First-principles data

compound & symmetry & system & theory & ΔE_sub [eV] \\
\hline
CdHgZnS₃ (cadmium mercury zinc sulfide) & No. 4 & tin substituting for mercury, 1/6 substitution & r2SCAN meta-GGA & 0.44 \\